{"compound": "zinc-blende-type AlN alloyed with Li and P at cation fractions of 4.17% and 4.17%, respectively", "system": "zero stress, one Al44Li2P2N48 special quasirandom structure (SQS)", "method": "r2SCAN+rVV10", "cell volume per cation [Å³]": 20.71}
{"compound": "wurtzite GaN alloyed with Mg and Ti at 8.33% and 8.33% of the cation sites, respectively", "system": "(0001)-oriented film at -2% epitaxial strain, biaxial, one Ga40Mg4Ti4N48 special quasirandom structure, uniform switching through the hexagonal layered (h-BN-type) phase", "method": "r2SCAN+rVV10", "volume per cation site at the transition state [Å³]": 21.94, "c/a ratio at the saddle point": 1.637, "theoretical bandgap (at the transition state) [eV]": 2.3}
{"compound": "zinc-blende-type Al0.75Sc0.25N alloyed with Ca and Si at cation fractions of 4.17% and 4.17%, respectively", "system": "zero stress, one Al32Sc12Si2Ca2N48 special quasirandom structure (SQS)", "method": "r2SCAN+rVV10", "cell volume per cation [Å³]": 23.02}
{"compound": "antipolar Pbca phase of Hf0.25Zr0.75O2 with Sc substituted on 6.25% of the cation sites and 1.56% of the O sites vacant for charge compensation", "system": "zero stress, one Zr23Hf7Sc2O63 special quasirandom structure (SQS)", "method": "r2SCAN+rVV10", "cell volume per cation [Å³]": 33.49}
{"compound": "GaN, layered hexagonal, buckling suppressed by constraint, cation-site dopants Ca (8.33%) and Ti (8.33%)", "system": "epitaxial constraint: wurtzite-phase (0001), biaxial strain +2%, single quasirandom configuration, Ga40Ca4Ti4N48", "method": "r2SCAN+rVV10", "cell volume per cation [Å³]": 22.57, "lattice parameter ratio c/a": 1.445, "average biaxial film stress σ_f (compressive negative) [GPa]": -9.3}
{"compound": "layered hexagonal (held flat) AlN with As on 4.17% of the anion sites", "system": "stress-free, Al48N46As2 cell", "method": "r2SCAN+rVV10", "cell volume per cation [Å³]": 20.18, "lattice parameter ratio c/a": 1.226}
{"compound": "GaN, layered hexagonal, buckling suppressed by constraint, cation-site dopants Mg (16.7%) and Ti (16.7%)", "system": "epitaxial constraint: wurtzite-phase (0001), biaxial strain 0%, single quasirandom configuration, Ga32Mg8Ti8N48", "method": "r2SCAN+rVV10", "cell volume per cation [Å³]": 21.65, "lattice parameter ratio c/a": 1.485, "average biaxial film stress σ_f (compressive negative) [GPa]": -21.5}